Within DFT-r2SCAN, rhombohedral SnSi4C5 (space group R3m, no. 160) is found to have an electron effective mass of 0.33 m_0.
Within DFT-HSE06, tetragonal Si3Ge7 (space group I-4m2, no. 119) (+2.4% [100] uniaxial strain) is found to have a length of lattice vector c of 27.73 Å, a density of 4.421 g/cm^3, an average nearest-neighbor distance of 2.424 Å, a minimum first-shell distance around Si of 2.381 Å, a longest Si–neighbour distance in the first coordination sphere of 2.434 Å and a mean lateral strain ε_lat of -0.393 %.
Within rev-vdW-DF2, monoclinic C6H4ClNO (space group P21, no. 4) (+1% biaxial strain parallel to (100)) (remark: doubtful) is found to have an electron effective mass of 3.92 m_0.
CoCu11 (space group C2/m) (+4.5% biaxial strain in the (010) plane, other dimensions held) was studied in DFT-HSE06, where its magnetic moment equals 0.17 μ_B/atom.
Within DFT-PBEsol, trigonal RuGe4 (space group P3121, no. 152) is found to have a volume per atom of 17.1 Å^3/atom.
W5Al (space group C2/m) was studied in WC, where its near-Fermi-level density of states (DOS, window half-width ≈ 0.2 eV) equals 0.535 states/eV per atom.
Within rev-vdW-DF2, monoclinic HgN6 (space group P21/c, no. 14) (-1.5% biaxial strain parallel to (100)) is found to have a calculated energy band gap of 2.40 eV.
Within r²SCAN+D3(BJ), O1-nickel dioxide (space group P-3m1, no. 164) (+3% [0001] uniaxial strain) is found to have a calculated energy band gap of 1.38 eV.